CH$_3$CH(CH)O on the Si/Ti-terminated C54 TiSi$_2$(131) surface (a < b < c setting) / rev-vdW-DF2 (remark: this method missed its lab check) / formation energy (against CH4(g), H2O(g) and H2(g)) 1.21 eV
CCC(ads) on CoSi(100) with Co/Si termination / optB88-vdW//rev-vdW-DF2 (remark: the same calculation in rev-vdW-DF2 missed its lab check) / formation energy (against CH4(g) and H2(g)) 5.88 eV
SiHF$_2$(ads) on hex. MoSi$_2$(10$\bar{1}$1) (Si-term.) / rev-vdW-DF2 (remark: this method missed its lab check; the surface itself rearranges; a pose with a barely broken bond is lower; some starts fell apart, so it may be short-lived) / formation energy (against HF(g), SiH4(g) and H2(g)) -3.05 eV
SiClOH adsorbed on Si-terminated Mo3Si(110) / rev-vdW-DF2 (remark: this method missed its lab check) / formation energy (against H2O(g), SiH4(g), HCl(g) and H2(g)) -2.51 eV
C-precovered Rh(111) (4.0 C per nm²) with adsorbed CHCHC, 1.01 nm² of surface per periodic cell / r²SCAN+rVV10//rev-vdW-DF2 (remark: the same calculation in rev-vdW-DF2 missed its lab check on clean surfaces; the layer rearranges into a higher form than its reference, and a lower one may exist; the slab's lower magnetic state isn't used) / formation energy (against CH4(g) and H2(g)) 4.01 eV / change in adsorption energy from the clean surface (positive if weaker) 0.68 eV
an N vacancy near the interface of SiO2 on Si3N4, 3.6 Å into the amorphous Si3N4 from interface 2, at a site bonded to 3 Si, Fermi level at the VBM of amorphous Si3N4, against N2 molecules / HISS (remark: one site in one model; not checked against measurements) / formation energy (charge 0) 4.40 eV / formation energy (charge -1) 7.99 eV / formation energy (charge -2) 12.39 eV
CH$_2$C adsorbed on the Si-terminated CoSi$_2$(111) surface / rev-vdW-DF2 (remark: this method missed its lab check) / formation energy (against CH4(g) and H2(g)) 2.79 eV
MoO((CH3)3CN) adsorbed on Mo(321) / RPBE//rev-vdW-DF2 (remark: the same calculation in rev-vdW-DF2 missed its lab check) / formation energy (against Mo(s), CH4(g), NH3(g), H2O(g) and H2(g)) 1.63 eV
interstitial chlorine in low-density amorphous InGaZnO$_4$ (5.24 g/cm³), E$_F$ = E$_{CBM}$, with respect to ½Cl$_2$, site geometry at charge -1: chloride ion, d(Cl–Zn) = 2.37 and 2.53 Å / HSE06 (remark: a learned potential made the glass; not checked against measurements; one site in one model) / formation energy (charge -1) -1.99 eV
SiHF$_2$ adsorbed on the Si-terminated NbSi$_2$(10$\bar{1}$2) surface / rev-vdW-DF2 (remark: this method missed its lab check) / formation energy (against HF(g), SiH4(g) and H2(g)) -3.18 eV
incoming H atom adsorbed on Ru(0001) with 5.9 NH per nm² already on the surface, 1.02 nm² of surface per periodic cell / optB88-vdW//rev-vdW-DF2 (remark: the same calculation in rev-vdW-DF2 missed its lab check on clean surfaces) / formation energy (against H2(g)) -0.49 eV / change in adsorption energy from the clean surface (positive if weaker) 0.07 eV
atomic O adsorbed on Si-terminated ZrSi2(021) (axes c < a < b) / r²SCAN+rVV10//rev-vdW-DF2 (remark: the same calculation in rev-vdW-DF2 missed its lab check) / formation energy (against H2O(g) and H2(g)) -1.48 eV